Calculations on the (100) surface of Hf2NiAl8 (P4/mmm) (no spin) with DFT-r2SCAN yield a surface energy per unit area of 1.57 J m⁻². With DFT-r2SCAN, we obtain for tetragonal Th2Ni2Pd (110) (P4/mbm) (no spin) a surface energy per unit area of 1.51 J m⁻². With DFT-r2SCAN, we obtain for the (321) surface of A15 V3Ge (Pm-3n) a surface energy per unit area of 2.38 J m⁻². With DFT-PBEsol, we obtain for orthorhombic La3Ni2Ge2 (001) (Immm) (no spin) a surface energy per unit area of 0.59 J m⁻². With DFT-r2SCAN, we obtain for the (112) surface of TaMn2Pt9 (P4/mmm) a surface energy per unit area of 2.06 J m⁻². Calculations on orthorhombic GdCo2B6 (121) (Immm) with DFT-r2SCAN yield a surface energy per unit area of 1.91 J m⁻². With r²SCAN+rVV10, we obtain for tetragonal Cs4InI5 (501) (P4) a surface energy per unit area of 0.23 J m⁻². With DFT-r2SCAN, we obtain for the (20-1) surface of FeCo4Ga (C2/m) a surface energy per unit area of 2.20 J m⁻². Calculations on the (101) surface of YZnAsO (P4/nmm) with r²SCAN+rVV10 yield a surface energy per unit area of 1.14 J m⁻². Calculations on the (010) surface of SiB3 (Imma) with DFT-r2SCAN (remark: may be polar) yield a surface energy per unit area of 2.09 J m⁻². Calculations on monoclinic HfWO4 (11-1) (P2/c) with DFT-r2SCAN (remark: perhaps lowered by a distortion) yield a surface energy per unit area of 0.87 J m⁻². With DFT-r2SCAN, we obtain for the (100) surface of Ti4Co4Ge7 (I4/mmm) (no spin) a surface energy per unit area of 1.66 J m⁻². With r²SCAN+rVV10, we obtain for the (100) surface of CuScSe2 (I-42d) a surface energy per unit area of 0.47 J m⁻². With r²SCAN+rVV10, we obtain for germanium disulphide-II (112) a surface energy per unit area of 0.59 J m⁻². Calculations on monoclinic Fe5Ge2 (110) (C2/m) with r²SCAN+rVV10 yield a surface energy per unit area of 1.74 J m⁻². Calculations on the (101) surface of C4S2F12 (P21/c) with r²SCAN+D4 yield a surface energy per unit area of 0.08 J m⁻². Calculations on cubic ordered W0.25Mo0.75 (311) (Fm-3m) with DFT-r2SCAN yield a surface energy per unit area of 3.48 J m⁻². Calculations on orthorhombic Sc2Ni2Pb (041) (Cmmm) (no spin) with DFT-r2SCAN yield a surface energy per unit area of 1.24 J m⁻². With DFT-r2SCAN, we obtain for the (210) surface of TiVW2 (Fm-3m) a surface energy per unit area of 2.86 J m⁻². Calculations on hexagonal Y5Ir3 (10-10) (P6_3/mcm) with DFT-r2SCAN yield a surface energy per unit area of 1.25 J m⁻². Calculations on cubic YZrFe4 (331) (F-43m) with DFT-r2SCAN yield a surface energy per unit area of 2.04 J m⁻². Calculations on C15 ThRu2 (311) with DFT-r2SCAN yield a surface energy per unit area of 1.80 J m⁻². With DFT-r2SCAN, we obtain for rhombohedral ZrNb7 (21-31) (R-3m) a surface energy per unit area of 2.18 J m⁻². With DFT (LDA), we obtain for the (101) surface of BaPd2In (Pnma) a surface energy per unit area of 0.72 J m⁻².